rhombohedral MgAl2TiO6 in No. 146, -3.6% uniaxial strain parallel to [0001] / DD-RSH-CAM / calculated smallest direct gap 7.021 eV
trigonal Mg2HgZn3S6 in No. 156 / r²SCAN / atomic volume 21.6 Å³ per atom